DFT results

[r2SCAN ΔSCF on r2SCAN+rVV10 geometries] bare monoclinic HfO2(001), O atom (bonded to C, and to 2 Hf of the surface) of intact adsorbed Mo(CO)6, coverage 0.95 per nm² (remark: its lab check passed, but had no case like this; the surface is metastable, as it has a lower form; a bond of the surface opens): O 1s core-level binding energy (CLBE, from the surface's pre-adsorption vacuum level, aligned to one measured peak) = 537.32 eV, O 1s core-level shift with respect to the substrate line = 1.27 eV, initial-state term of ΔEB(O 1s) relative to the substrate line = 1.00 eV, ΔBE_final(O 1s) vs. substrate peak = 0.27 eV
[RPBE//r2SCAN+rVV10] α-cristobalite SiO2(101) with 4.9 single silanols per nm², reaction Mg-O-H* + SiH3(NiPr2) → Mg-O-SiH3* + HNiPr2 (next cycle's ligand exchange; following O-H* + MgCp2 → O-Mg(C5H5)* + CpH and then O-Mg(C5H5)* + H2O → O-Mg(OH)* + CpH; the grafted Mg is bonded to two O and one OH of the surface), 1.63 nm² cell (remark: not checked against measurements; the reference surface relaxed to a lower form; the starting fragment isn't quite the equation's; the surface rearranged as it relaxed): energy of reaction ΔEr (reactants and products both separated) = -0.59 eV